{"compound": "GaN", "system": "interstitial Ir, net spin 0 μB at charge +1 and 1 μB at charge 0", "method": "HSE06 + one-dimensional multiphonon theory", "remark": "a lower electronic state was found; from an extrapolated curve; depends on where the coupling is taken; such values missed their lab check badly, and real capture can be far faster", "hole trapping cross-section at room temperature, direct multiphonon mechanism, trap charge 0 before capture [cm²]": 1.5e-19, "hole trapping cross-section at 150 K, direct multiphonon mechanism, trap charge 0 before capture [cm²]": 7.1e-20, "hole trapping cross-section at 450 K, direct multiphonon mechanism, trap charge 0 before capture [cm²]": 3.7e-19, "Cp (300 K, direct multiphonon capture, defect charge q = 0 before capture) [cm³/s]": 1.5e-12, "activation energy of the hole capture cross section near 300 K for charge state 0 [eV]": 0.05}
{"compound": "Ti(CH3CH(CH3)O)3N adsorbed on N/Ti-terminated TiN(100)", "method": "rev-vdW-DF2", "longest carbon-oxygen bond length in the adsorbate [Å]": 1.43, "Ti-N bond length of the adsorbed species [Å]": 1.81}
{"compound": "ruthenium (0001) (clean starting surface, added chlorine coverage 7.9 nm⁻²)", "system": "recoil ejection of Cl from the surface, kick along the outward normal to the Cl atom, which has 3 Cl-Ru bonds to the surface and is outermost, 0.76 nm² cell at 0 K, one trajectory after a recoil of 3.513 eV", "method": "r2SCAN molecular dynamics", "local magnetic moment in the atomic spheres of the Cl at 13.79 fs [Bohr magnetons]": 0.00, "local magnetic moment in the atomic spheres of the Cl at 26.2 fs [Bohr magnetons]": 0.00, "local magnetic moment in the atomic spheres of the Cl at 44.26 fs [Bohr magnetons]": 0.00, "local magnetic moment in the atomic spheres of the Cl at 66.78 fs [Bohr magnetons]": 0.00, "local magnetic moment in the atomic spheres of the Cl at 88.73 fs [Bohr magnetons]": 0.35}
{"compound": "clean (110) surface of tungsten", "system": "reaction Et2S → C2H5S* + C2H5* (Et2S = diethyl sulfide), 1.13 nm² cell", "method": "RPBE//r2SCAN+rVV10", "remark": "not checked against measurements", "reaction energy from the separated reactants to the adsorbed products [eV]": -1.86}
{"compound": "AlI3 + NiCl2 → AlClI3 + NiCl reaction with all species adsorbed on Al/Ni-terminated NiAl(110)", "method": "harmonic transition-state theory on r2SCAN+rVV10//rev-vdW-DF2", "remark": "the same calculation in rev-vdW-DF2 missed its lab check on barriers; close to its periodic image, so may depend on the cell's size; only an estimate, as no saddle converged; further bonds break past the saddle", "lg(kf/s⁻¹) at 200 °C, site-normalised, unit coverages": 9.2, "lg(kf/s⁻¹) at 300 °C, site-normalised, unit coverages": 9.7, "lg(kf/s⁻¹) at 400 °C, site-normalised, unit coverages": 10.0}
{"compound": "clean Si0.75Ge0.25(001)-2×1, strained to the lattice of Si (−1.0%)", "system": "reaction BH3(g) → BH2* + H* (dissociative adsorption) at the two atoms of one dimer (bare Si and bare Si), 2.36 nm² cell", "method": "r2SCAN+rVV10", "remark": "this method missed its lab check on barriers; one random arrangement of the alloy", "ΔE‡ (from the adsorbed state) [eV]": 0.09, "saddle-point energy relative to the separated reactants [eV]": -2.07, "backward reaction barrier [eV]": 0.03}
{"compound": "aqueous Si-N bond rupture in the Si(NHSiH3)(OSiH3)(OH)-NHSiH3 cluster model of Si oxynitride with H3PO4 as the etching species", "system": "3 further explicit waters, etchant at 1 mol/L, associative path", "method": "ωB97M-V/SMD//B3LYP-D4", "remark": "this method missed its lab check", "Gibbs free energy of the reactant complex relative to the separated reactants at 25 °C [kJ/mol]": 30.5, "free energy of the Si–O bond-forming transition state TS1 relative to the isolated reactants at 25 °C [kJ/mol]": 45.0, "relative Gibbs energy of the intermediate adduct (25 °C, separated reactants taken as zero) [kJ/mol]": 5.6, "ΔG of TS2 vs. separated reactants (Si–N cleavage, 25 °C) [kJ/mol]": 19.7, "relative Gibbs energy of the post-reaction complex (25 °C, separated reactants as zero) [kJ/mol]": -27.2}
{"compound": "amorphous Si3N4 with 4.3 NH2 and 4.3 NH per 100 Å² of surface", "system": "full inhibitor layer of acetylacetone (enol) (bound by Hacac + NH2* → C5H7O2* + NH3), 1.16 nm² cell, 3.4 molecules per nm²", "method": "r2SCAN+rVV10", "remark": "one patch of a glass that a learned potential made; the slab has a lower form; this layer may not form", "mean interatomic distance of the O-Si bonds to the surface [Å]": 1.68, "Bader charge of the largest adsorbed moiety of a molecule, averaged over the molecules [e]": -0.87, "change in the cell's dipole moment from the uninhibited surface (positive if its positive end points outward) [e Å]": -0.37}
{"compound": "isolated neutral O–O diatomic system", "system": "lowest electronic state found, classical scattering by the repulsive part of the potential, by centre-of-mass energy", "method": "scalar-relativistic MP2", "remark": "not checked against measurements; less sure, as one determinant describes the pair poorly; the basis may hold a barely bound electron too tightly", "cross section for momentum transfer at an energy of 100 eV [Å²]": 1.22, "cross section for momentum transfer at an energy of 300 eV [Å²]": 0.696, "cross section for momentum transfer at an energy of 1000 eV [Å²]": 0.295, "cross section for momentum transfer at an energy of 3000 eV [Å²]": 0.101}
{"compound": "Ir(cyclo[CCH2CH2CHCHCH2CH2CH])(EtCp) adsorbed on Si-terminated IrSi(011) (axes b < a < c)", "method": "rev-vdW-DF2", "remark": "this method missed its lab check", "formation energy w.r.t. Ir(s) + CH4(g) + H2(g) [eV]": 13.62}
{"compound": "amorphous InGaZnO4 of low density (5.53 g/cm³)", "system": "O atom (bonded to 2 In, 1 Ga and 1 Zn at 1.91 to 2.30 Å), defect-free, quenched sample 5", "method": "HSE06 on r2SCAN geometries", "remark": "such values missed their lab check; a learned potential made the glass", "¹⁷O C_Q [MHz]": 2.68}
{"compound": "C2H6(a) → 2 CH3(a) step on a tetragonal MoSi2(112) slab with Si termination", "method": "optB88-vdW//rev-vdW-DF2", "remark": "not checked against measurements", "reaction energy for separately adsorbed reactants and products [eV]": -1.24}
{"compound": "amorphous Al2O3 with 7.2 OH per nm²", "system": "inhibitor layer of iodoethane (bound by EtI + H* → C2H5* + HI), 1.11 nm² cell", "method": "HSE06-D3(BJ)//r2SCAN+rVV10", "remark": "r2SCAN+rVV10 missed its lab check on layers' densities and losses; one patch of a glass that a learned potential made; the full layer is unfavourable at 200 °C and 100 Pa; the slab has a lower form", "ΔE per molecule added, θ = 3.6 → 4.5 nm⁻² [eV]": 0.50, "ΔE per molecule added, θ = 4.5 → 5.4 nm⁻² [eV]": 0.94}
{"compound": "OZn", "system": "pair made of a S-on-O substitution and a S-on-O substitution, charge +2, atom: O with 4 Zn at 1.86 to 2.03 Å, 3.3 Å from the defect", "method": "HSE06 ΔSCF on r2SCAN geometries", "remark": "such values missed their lab check", "change in oxygen 1s binding energy from its perfect-crystal value [eV]": 0.98}
{"compound": "gas-phase reaction Ru(allyl)2(CO)2 → Ru(allyl)2(CO) + CO", "method": "a collision-limit estimate on PBE0-D3(BJ)", "remark": "not checked against measurements", "log10 of the upper limit to the high-pressure-limit rate constant (s⁻¹) at 200 °C": -0.2, "log10 of the upper limit to the high-pressure-limit rate constant (s⁻¹) at 300 °C": 3.0, "log10 of the upper limit to the high-pressure-limit rate constant (s⁻¹) at 400 °C": 5.3}
{"compound": "HgZr3", "space_group": "Pm-3n", "system": "r2SCAN structure", "method": "r2SCAN + Boltzmann transport with a constant mean free path", "remark": "this method missed its lab check", "Hall carrier density at 295 K from the absolute value of the average Hall coefficient [×10²² cm⁻³]": 1.90, "carrier Hall mobility normalised to a mean free path of 1 nm at 295 K [cm² V⁻¹ s⁻¹]": 2.01}
{"compound": "4H-CSi", "system": "Ta-on-C substitution, 4H polytype, quasi-cubic (k) C site, charge +1, Ta relaxed off the site", "method": "HSE06", "remark": "from a small supercell, whose images affect the defect strongly", "interatomic distance from Ta to each of its 3 nearest Si among the neighbours of Ta and of its original site [Å]": 2.28, "Ta–Si bond-stretching force constant k (3 closest Si among the neighbours of Ta and of its original site) [eV/Å²]": 20.6, "minimum tantalum–carbon separation within the combined coordination environment of Ta and its starting site [Å]": 2.36, "radial force constant for the shortest Ta–C contact (counting C atoms neighbouring Ta or its unrelaxed site) [eV/Å²]": 6.3, "distance r(Ta–C) for the 2nd to 3rd nearest of the C atoms adjacent to Ta or to its site before relaxation [Å]": 2.37, "Ta–C bond-stretching force constant k (2nd–3rd closest C among the neighbours of Ta and of its original site) [eV/Å²]": 5.2}
{"compound": "a Si dangling bond (backed by three C) with N in place of the Si near the interface of Al2O3 on 4H-SiC(0001)", "system": "0.9 Å into the 4H-SiC from interface 1, the Si face, (0001), of 4H-SiC against Al2O3", "method": "TASK", "remark": "one site in one model; one charge is only metastable; the same calculation in HSE06 missed its lab check", "(+2/+1) charge transition level above the VBM of 4H-SiC [eV]": -0.46}
{"compound": "BN", "space_group": "F-43m", "system": "Co on B's site, in its lowest form at each charge", "method": "HSE06", "remark": "the spin is unsure; not checked against measurements", "hydrostatic strain-induced shift in formation energy for charge state q = 0 at ΔV/V = -1.5% [meV]": 323, "hydrostatic strain-induced shift in formation energy for charge state q = 0 at ΔV/V = +1.5% [meV]": -315, "strain-induced change in formation energy of the defect in charge state 0, most favourable orientation, (001) biaxial strain of -2% [meV]": 571, "strain-induced change in formation energy of the defect in charge state 0, most favourable orientation, (001) biaxial strain of +2% [meV]": -836, "change in defect formation energy at -1% strain under uniaxial stress along [110] for charge state 0, most favorable orientation [meV]": 111, "change in defect formation energy at +1% strain under uniaxial stress along [110] for charge state 0, most favorable orientation [meV]": -215}
{"compound": "unsupported 6-cation-layer (010) slab cleaved from ferroelectric o-ZrO2 (Pca21)", "system": "polar axis c, at +3% biaxial strain, bare", "method": "HSE06 on r2SCAN+rVV10 geometries", "remark": "this method missed its lab check; it may have no barrier to the lower form; only metastable; the k-mesh can miss a band edge", "bulk-referenced ionization potential (average of the two surfaces) [eV]": 8.63}
{"compound": "the gas-phase reaction HfEtCl3 → HfHCl3 + C2H4", "method": "ωB97M(2)//PBE0-D3(BJ)", "remark": "not checked against measurements", "enthalpy change of the reaction at 298 K [kJ/mol]": 141.1}
{"compound": "amorphous oxide with a metal composition of In:Ga:Zn = 3:1:1", "system": "O atom (of a hydroxyl; neighbours In at 2.24 Å (which has 5 O), In at 2.33 Å (6 O), In at 2.37 Å (6 O), Zn at 2.49 Å (5 O); H at 0.972 Å; 0.97 Å from the defect) at interstitial H (charge +1; as a hydroxyl; nearest metals Zn at 2.5 Å, In at 2.7 Å, Zn at 2.7 Å, In at 2.8 Å and Zn at 2.8 Å)", "method": "r2SCAN with a full core hole", "remark": "such values missed their lab check; a learned potential made the glass", "shift in the O K-edge absorption threshold with respect to the same atom without the defect [eV]": 2.20, "defect-induced shift of the same atom's O K-edge absorption centroid [eV]": 1.18}
{"compound": "gas-phase dissociation MoO(acac)⁻ → MoO + acac⁻", "system": "acac: acetylacetonato", "method": "ωB97M-V//ωB97X-D3(BJ)", "remark": "not checked against measurements; spin-contaminated", "energy of dissociation at 0 K [eV]": 3.36}
{"compound": "AlCpCl2 adsorbed on Al-terminated Al3Ta(110)", "method": "RPBE//rev-vdW-DF2", "remark": "the same calculation in rev-vdW-DF2 missed its lab check on binding energies", "harmonic Gibbs free energy of adsorption at 10 Pa and 200 °C [eV]": 0.24, "harmonic Gibbs free energy of adsorption at 10 Pa and 300 °C [eV]": 0.52, "harmonic Gibbs free energy of adsorption at 10 Pa and 400 °C [eV]": 0.79}